Calculated properties

At the ωB97X-D3(BJ) level, gaseous Ru(NMe2)3⁺ (singlet, cation of: tris(dimethylamido)ruthenium) shows a minimum Ru–N distance between central atom and ligand of 1.813 angstrom, a maximum centre-to-ligand Ru–N distance of 1.826 angstrom, a θ_min(N–Ru–N) of 112 degrees and a largest N–Ru–N bond angle of 113 degrees.
At the ωB97X-D3(BJ) level, gaseous Ru(Me-amd)(CO)⁻ (triplet, anion of: carbonyl(N,N'-dimethylacetamidinato)ruthenium) shows a minimum Ru–N distance between central atom and ligand of 2.220 angstrom, a maximum centre-to-ligand Ru–N distance of 2.226 angstrom, a Ru–C distance (center to ligand) of 1.800 angstrom, a smallest ∠(C–Ru–N) of 117 degrees, a largest carbon–ruthenium–nitrogen bond angle of 176 degrees and a N–Ru–N valence angle of 60 degrees.
According to ωB97X-D3(BJ), gaseous Ru(Me-amd)2(CO)⁺ (doublet, cation of: carbonylbis(N,N'-dimethylacetamidinato)ruthenium) has a minimum Ru–N distance between central atom and ligand of 2.026 angstrom, a maximum centre-to-ligand Ru–N distance of 2.047 angstrom, a Ru–C distance (center to ligand) of 1.824 angstrom, a smallest ∠(C–Ru–N) of 89 degrees, a largest carbon–ruthenium–nitrogen bond angle of 103 degrees and a θ_min(N–Ru–N) of 64 degrees.
At the PBE0-D3(BJ) level, gaseous Ru(Me-amd)3 (Me-amd: N,N'-dimethylacetamidinato) shows a shortest Ru–N bond distance between the central atom and a ligand of 2.065 angstrom, a maximum Ru-N distance between the central atom and its ligands of 2.069 angstrom, an IAO net atomic charge on the central ruthenium atom of 1.01 e and a net Bader charge on the Ru center of 1.40 e.